DFT results

Compound	Space group	Theory	Remark	Result
AgZn2InTe4	I-42m, No. 121	HSE06 with spin–orbit coupling	-	undoped conductivity over relaxation time (900 K) 0.0012 ×10¹⁸ per Ω m s
Cu3VTe3S	R3m	r2SCAN with spin–orbit coupling	The undoped crystal's own electrons and holes change the coefficient by 10 μV/K or more up to 10¹⁸ per cm³ at 600 K and up to 10¹⁹ at 900 K, and the second set's often at heavier doping and lower temperature too. Those values hang on the gap, and on giving electrons and holes the same relaxation time. r2SCAN usually makes a gap too narrow. HSE06 gives these bands a gap of 0.99 eV	undoped conductivity over relaxation time (300 K) 6.9e-05 ×10¹⁸ per Ω m s; undoped conductivity over relaxation time (600 K) 0.044 ×10¹⁸ per Ω m s; undoped conductivity over relaxation time (900 K) 0.46 ×10¹⁸ per Ω m s